Calculated properties

compound; case; functional; remark; binding energy (positive if bound) relative to a free NH radical, charge 0 before and after [eV]; binding energy (positive if bound) relative to a free NH radical (Fermi level at mid-gap of orthorhombic HfO2) [eV]; binding energy (positive if bound) relative to a free NH radical (Fermi level at the CBM of orthorhombic HfO2) [eV]
oxygen vacancy with added NH near the interface of orthorhombic HfO2(100) on amorphous SiO2; at a depth of 0.3 Å in orthorhombic HfO2, measured from interface 1; HSE06 hybrid DFT; "one site in one model; not checked against measurements"; 6.24; 4.73; 4.35